the gas-phase ion-pair formation e⁻ + AlH(tBu) → Al(tBu)⁺ + H⁻ + e⁻ | r2SCAN-D4//ωB97X-D3(BJ) (remark: not checked against measurements) | thermodynamic threshold (T = 0 K): 8.33 eV
a regular Si-Si bond near the interface of SiO2 on Si(001), 0.2 Å into the amorphous SiO2 from interface 2, total charge 0, reaction: Si-Si + HF → Si-F + H-Si | HISS (remark: one path at one site in one model; not checked against measurements) | EIS − E(site⁰) − E(HF, gas): 1.19 eV | EFS relative to neutral site + HF(g): -0.05 eV
tBuOH adsorbed on hydroxylated monoclinic HfO2(-111), with 2.3 terminal OH and 2.3 bridging OH per nm², molecularly adsorbed at 0.76 per nm² | r2SCAN+rVV10 (remark: not checked against measurements) | electronic adsorption energy ΔE_ads, exothermic negative: -1.47 eV
isolated neutral In–In diatomic system, lowest-lying state found, central collision (b = 0), energy in the centre-of-mass frame | scalar-relativistic CCSD(T) (remark: not checked against measurements) | closest-approach distance at 1 eV: 2.154 Å | closest-approach distance at 3 eV: 2.005 Å | closest-approach distance at 10 eV: 1.766 Å | closest-approach distance at 30 eV: 1.514 Å | closest-approach distance at 100 eV: 1.238 Å | closest-approach distance at 300 eV: 0.982 Å
amorphous Ti₃₅Al₁₅N₅₀ with one added Ti atom, seeded in the largest open-volume sites and relaxed, site-averaged | PBEsol on r2SCAN geometries (remark: not checked against measurements; a learned potential made the glass; the glass settled further at some sites) | formation energy with μ_Ti = E(bulk Ti): -1.63 eV
amorphous Si3N4 with 4.3 NH2 and 4.3 NH per nm², reaction C4H11N* → C4H8 + H2N* + H* at a full inhibitor layer of butylamine (bound by BuNH2 → C4H11N*; 1.7 per nm²), 1.16 nm² cell | transition-state theory on rev-vdW-DF2//r2SCAN+rVV10 (remark: r2SCAN+rVV10 missed its lab check on layers' densities and losses; its edge-sharing tetrahedra may be unusually reactive; one patch of a glass that a learned potential made; other bonds change too; the slab has a lower form) | log10(k_rev/s⁻¹) at 250 °C: -6.0 | Arrhenius activation energy for desorption of the gaseous product at 250 °C: 0.33 eV | log10 of the desorption rate constant of the gaseous product in s⁻¹ at 250 °C: 12.9
Si(001)-2x1:H, reaction H* + H* → H2(g) (recombinative desorption) at the two atoms of one dimer (Si-H and Ge-H), cell cross-section 2.36 nm² parallel to the surface | transition-state theory on r2SCAN+rVV10 (remark: this method missed its lab check on barriers; a higher saddle may lie on the way; other bonds change too; the surface rearranged as it relaxed) | lg(k/s⁻¹) at 400 °C: -3.2 | lg(k/s⁻¹) at 600 °C: 0.7 | lg(k/s⁻¹) at 800 °C: 3.1 | lg(k/s⁻¹) at 1000 °C: 4.7
reaction hfac* → CHC(CF3)O* + CF3CO* on Rh(111), hfac: hexafluoroacetylacetonate | optB88-vdW//rev-vdW-DF2 (remark: the same calculation in rev-vdW-DF2 missed its lab check) | reaction barrier measured from the adsorbed reactant: 0.77 eV
O-deficient, Cd-doped monoclinic HfO₂ (P21/c), 6.25% of cation sites holding Cd and 3.12% of O sites empty for charge neutrality, zero stress, one Hf₃₀Cd₂O₆₂ special quasirandom structure (SQS) | DFT (LDA) (remark: not checked against measurements) | mean optical dielectric constant: 4.92
2-atom Ni nanocluster on ML h-BN, most stable configuration found, no reaction with the surface | rev-vdW-DF2 (remark: the same calculation in r2SCAN+rVV10 missed its lab check) | Eb/n relative to isolated adatoms (positive = attractive): 0.70 eV | energy required to detach a single atom from the cluster onto the bare surface as an isolated adatom: 1.40 eV | energy per atom relative to the bulk metal: 3.04 eV
decomposition of adsorbed SiF₂I₂ to adsorbed SiFI₂ and adsorbed F on the silicon-terminated (10-11) face of hexagonal MoSi₂ | rev-vdW-DF2 (remark: this method missed its lab check) | reaction barrier measured from the adsorbed reactant: 0.82 eV | ETS − E(gas-phase reactant): 0.27 eV
copper (Fm-3m), interstitial N diffusion, at the highest-energy saddle point for 3D diffusion, N coordinated by 4 Cu | DFT (r2SCAN) | shortest nitrogen-copper distance: 1.81 Å | N offset from the nearest ideal Cu position: 1.52 Å | site-to-site distance d for the N jump: 1.53 Å